{"formula": "orthorhombic B3 P2 Sb1", "sg": "Imm2", "case": "boron-site germanium (next to 3 P and 1 Sb), 1 out of 27", "xc": "r2SCAN+rVV10", "substitution energy [eV]": 2.3}
{"formula": "Rb2LiCrBr6", "sg": "P-3m1", "case": "(10-10) surface, 6.3 Å film", "xc": "HISS", "ionization energy [eV]": 7.0}
{"formula": "Sr2AlNbO6", "sg": "Fm-3m", "case": "Se substituting for Al, 1 in 4", "xc": "GGA-PBEsol", "remark": "doubtful", "net spin moment of the cell [μB]": 0.332, "largest spin moment on one atom [μB]": 0.065}
{"formula": "tetragonal Au2 Ba1 Bi1 Sb1", "sg": "P4/nmm", "case": "(100) face, thickness t = 7.4 Å", "xc": "r²SCAN", "mean distance to the nearest neighbour [Å]": 2.902, "distance between the film's outermost nuclei [Å]": 5.374, "shortest distance between two atoms [Å]": 2.691}
{"formula": "La4Te2SeS", "sg": "P2/m", "case": "I substituting for Se, 1 in 4", "xc": "r²SCAN", "remark": "doubtful: the average over energy may be far from the value at the Fermi level itself, and can even change the other way", "density of states within about 0.4 eV of the Fermi level [states/eV per atom]": 0.555}
{"formula": "orthorhombic Ba1 In1", "sg": "Cmcm", "case": "(010) face, thickness t = 18.7 Å", "xc": "SG4", "work function [eV]": 2.0}
{"formula": "Ba4Cd2As3P", "sg": "Cm", "xc": "HSE", "formation energy [eV/atom]": -1.0}
{"formula": "TiRu5Al4", "sg": "P4/mmm", "case": "neutral Ru vacancy (site 1 of 3), 40-atom cell", "xc": "r2SCAN+SOC", "remark": "doubtful", "density of states within about 0.4 eV of the Fermi level [states/eV per atom]": 0.591}
{"formula": "Ag4Al", "sg": "I4/m", "xc": "r²SCAN", "lattice constant a [Å]": 6.412, "lattice constant c [Å]": 4.084, "density [g/cm³]": 9.068, "mean distance to the nearest neighbour [Å]": 2.833, "shortest distance between two atoms [Å]": 2.830}
{"formula": "lutetium cobalt oxide perovskite", "xc": "GGA-PBEsol", "formation energy [eV/atom]": -2.4}
{"formula": "hexagonal Cu3 Sn1", "sg": "P6₃/mmc", "case": "copper-site indium, 1 out of 18", "xc": "HSE", "remark": "doubtful: it includes the strain energy of another functional's geometry", "substitution energy [eV]": 0.8}
{"formula": "tetragonal Al5 Co2 Ni2 Pt1", "sg": "P4mm", "case": "neutral aluminum vacancy defect (next to 4 Co and 4 Ni), 40-atom simulation cell", "xc": "mBEEF", "density of states within about 0.4 eV of the Fermi level [states/eV per atom]": 0.404}